DFT results

Calculations on the reaction [C4H9S]* + MoOCl4 → Cl* + [C4H9S]MoOCl3* at a full inhibitor layer of butanethiol (bound by BuSH → C4H9S* + ½ H2; 5.9 per nm²) on bare Mo(110) surface (at a gas pressure of 10 Pa, in a 1.54 nm² simulation cell) with transition-state theory on r2SCAN+rVV10 (remark: not checked against measurements; each molecule is taken to wait as the bound ion; from a constrained structure, not a true saddle; the adsorbed precursor is ionized, so this holds only at about one per cell; the top may be a constrained point on the way into the layer; with estimated vibrations) yield a log10 of the prefactor of the reaction from the adsorbed state in s⁻¹ at 400 °C of 12.2 and a log10 k_fwd (k_fwd in s⁻¹, adsorbed reactant) at 400 °C of -3.7.
With transition-state theory on r2SCAN+rVV10, we obtain for the reaction PhCOOH → C7H5O2* + H* (by C-H scission; PhCOOH = benzoic acid) on bare Cu(111) surface (at a gas pressure of 10 Pa, in a 0.88 nm² simulation cell) (remark: this method missed its lab check on sticking probabilities; with estimated vibrations) a log10 of the prefactor of the reaction from the adsorbed state in s⁻¹ at 250 °C of 12.6 and a log10 k_fwd (k_fwd in s⁻¹, adsorbed reactant) at 250 °C of -1.1.
With transition-state theory on r2SCAN+rVV10, we obtain for the reaction Ru(tmm)(CO)3 → C7H5O3Ru* + H* (by C-H scission; Ru(tmm)(CO)3 = tricarbonyl(trimethylenemethane)ruthenium) at a full inhibitor layer of hexanethiol (bound by HexSH → C6H13S* + ½ H2; 5.7 per nm²), less one molecule per cell, on bare Ru(0001) surface (at a gas pressure of 10 Pa, in a 1.57 nm² simulation cell) (remark: not checked against measurements; with estimated vibrations) a log10 of the prefactor of the reaction from the adsorbed state in s⁻¹ at 250 °C of 12.5 and a log10 k_fwd (k_fwd in s⁻¹, adsorbed reactant) at 250 °C of 1.2.
Calculations on the reaction Mo(CO)6 → Mo(CO)5* + CO at a full inhibitor layer of hexafluoroacetylacetone (enol) (bound by Hhfac + OH* → C5HO2F6* + H2O; 2.7 per nm²) on amorphous Al2O3 film surface with an areal OH density of 7.2/nm² (at a gas pressure of 10 Pa, in a 1.11 nm² simulation cell) with transition-state theory on r2SCAN+rVV10 (remark: not checked against measurements; from a constrained structure, not a true saddle; one patch of a glass that a learned potential made; the slab has a lower form; with estimated vibrations) yield a log10 of the prefactor of the reaction from the adsorbed state in s⁻¹ at 250 °C of 12.3 and a log10 k_fwd (k_fwd in s⁻¹, adsorbed reactant) at 250 °C of -54.8.
Calculations on the reaction O-[C4H12NSi]* + Ru(dmpd)2 → O-Ru(dmpd)* + [C4H12NSi]dmpd (Ru(dmpd)2 = bis(2,4-dimethylpentadienyl)ruthenium) at a full inhibitor layer of bis(dimethylamino)dimethylsilane (bound by SiMe2(NMe2)2 + H* → SiC4H12N* + C2H7N; 2.1 per nm²), less one molecule per cell, on amorphous SiO2 film surface with an areal OH density of 4.1/nm² (at a gas pressure of 10 Pa, in a 1.45 nm² simulation cell) with transition-state theory on r2SCAN+rVV10 (remark: not checked against measurements; from a constrained structure, not a true saddle; one patch of a glass that a learned potential made; the reference layer relaxed to a lower form; the slab has a lower form; with estimated vibrations) yield a log10 of the prefactor of the reaction from the adsorbed state in s⁻¹ at 250 °C of 13.8 and a log10 k_fwd (k_fwd in s⁻¹, adsorbed reactant) at 250 °C of -30.9.
Calculations on the reaction [C6H13S]* + MoCl5 → Cl* + [C6H13S]MoCl4 at a full inhibitor layer of hexanethiol (bound by HexSH → C6H13S* + ½ H2; 6.1 per nm²), less one molecule per cell, on bare W(110) surface (at a gas pressure of 10 Pa, in a 1.48 nm² simulation cell) with transition-state theory on r2SCAN+rVV10 (remark: not checked against measurements; each molecule is taken to wait as the bound ion; from a constrained structure, not a true saddle; the adsorbed precursor is ionized, so this holds only at about one per cell; the reference layer relaxed to a lower form; the top may be a constrained point on the way into the layer; with estimated vibrations) yield a log10 of the prefactor of the reaction from the adsorbed state in s⁻¹ at 400 °C of 12.2 and a log10 k_fwd (k_fwd in s⁻¹, adsorbed reactant) at 400 °C of 3.7.
With transition-state theory on r2SCAN+rVV10, we obtain for the reaction [C6H4N3]* + Ru(EtCp)2 → EtCp* + [C6H4N3]Ru(EtCp)* (Ru(EtCp)2 = bis(ethylcyclopentadienyl)ruthenium) at a full inhibitor layer of benzotriazole (bound by benzotriazole → C6H4N3* + ½ H2; 5.0 per nm²) on clean (100)-oriented TiN surface (at a gas pressure of 10 Pa, in a 1.78 nm² simulation cell) (remark: not checked against measurements; a surface atom is drawn up, over an unknown barrier; from a constrained structure, not a true saddle; its electronic state is in doubt; with estimated vibrations) a log10 of the prefactor of the reaction from the adsorbed state in s⁻¹ at 250 °C of 13.5 and a log10 k_fwd (k_fwd in s⁻¹, adsorbed reactant) at 250 °C of -108.7.
Calculations on the reaction N-H* + Hf(MeCp)2Me(OMe) → N-Hf(MeCp)2Me* + MeOH (Hf(MeCp)2Me(OMe) = methoxo(methyl)bis(methylcyclopentadienyl)hafnium) at a full inhibitor layer of acetylacetone (enol) (bound by Hacac + NH2* → C5H7O2* + NH3; 3.4 per nm²), less one molecule per cell, on amorphous Si3N4 with 4.3 NH2 and 4.3 NH per nm² (1.16 nm² cell, gas at 10 Pa) with transition-state theory on r2SCAN+rVV10 (remark: not checked against measurements; a higher saddle may lie on the way; a spectator ligand has slipped on or left its metal; its edge-sharing tetrahedra may be unusually reactive; one patch of a glass that a learned potential made; the slab has a lower form; with estimated vibrations) yield a log10 of the prefactor of the reaction from the adsorbed state in s⁻¹ at 250 °C of 9.8 and a log10 k_fwd (k_fwd in s⁻¹, adsorbed reactant) at 250 °C of -22.3.